Calculated properties

- Ga2Se5 in I4/m: r2SCAN+rVV10 magnetic moment per atom 0.0 μB per atom